Simulation summary

With DFT-r2SCAN, we obtain for a (10-10)-oriented KNa2 surface (P63/mmc, No. 194) (slab thickness = 19.0 Å) a mean distance to the nearest neighbour of 3.915 Å, a distance between the film's outermost nuclei of 17.17 Å and a shortest distance between two atoms of 3.667 Å.
With DFT-HSE06, we obtain for a (110)-oriented NaPSe3 surface (C2/m, No. 12) (slab thickness = 12.0 Å) a mean distance to the nearest neighbour of 2.329 Å, a distance between the film's outermost nuclei of 10.57 Å and a shortest distance between two atoms of 2.117 Å.
Calculations on the (100) surface of TiMn2Ga3 (Cmmm) (7.6 Å film) with DFT-PBEsol (remark: doubtful) yield a mean distance to the nearest neighbour of 2.622 Å, a distance between the film's outermost nuclei of 5.959 Å and a shortest distance between two atoms of 2.584 Å.
With DFT-r2SCAN, we obtain for a (10-10)-oriented CsSnBi surface (P63mc, No. 186) (slab thickness = 4.0 Å) a mean distance to the nearest neighbour of 3.205 Å, a distance between the film's outermost nuclei of 4.601 Å and a shortest distance between two atoms of 2.914 Å.